Calculated properties

| formula | symmetry | case | method | relative spectral weight of the magnetic ions at the poorer edge of that gap [%] |
|---|---|---|---|---|
| Co1 Mg2 O4 | No. 65 | double counting: following, bands: pbesol, kelvin: 600 | PBEsol+DMFT at 600 K | 78 |